With DD-r²SCANH with spin-orbit coupling, we obtain for SrAlTaO5 (space group C2/c) a calculated energy gap of 6.8 eV. Calculations on silver gallium selenide (space group P-4m2) with HSE06 hybrid DFT yield a calculated energy gap of 0.9 eV. In experiments on AgGaSe2 (I-42d), the band gap is 1.8 eV. Calculations on Cu2CrF9 (space group C2/c) with r²SCAN+U yield a calculated energy gap of 0.7 eV. With r2SCAN meta-GGA, we obtain for Rb2CuAuF8 (space group Fmmm) a calculated energy gap of 1.7 eV. Calculations on Ba4OTe3 (space group P4/nmm) with HSE06 hybrid DFT yield a calculated energy gap of 2.4 eV. With an optimally tuned hybrid with spin-orbit coupling, we obtain for Li2SrTiO4 (space group I-42m) a calculated energy gap of 7.6 eV. With r²SCAN+rVV10, we obtain for Mg3TeSe2 (space group Imm2) a calculated energy gap of 2.7 eV. Calculations on Y2H4Te (space group P-3m1) with r²SCANh yield a calculated energy gap of 0.7 eV. With HSE06 hybrid DFT, we obtain for cubic double perovskite Rb2KBiF6 a calculated energy gap of 6.1 eV. Calculations on BBO (space group P2_12_12_1) with DD-r²SCANH with spin-orbit coupling yield a calculated energy gap of 8.9 eV. Experimentally, BaB2O4 (β, R3c) has a band gap of 6.24 eV (single crystal, 298 K, indirect, optical absorption edge). With HSE06 hybrid DFT, we obtain for LuHfO3F (space group Pc) a calculated energy gap of 6.1 eV. Calculations on CsLiCdTe2 (space group I-4m2) with DD-r²SCANH with spin-orbit coupling yield a calculated energy gap of 2.8 eV.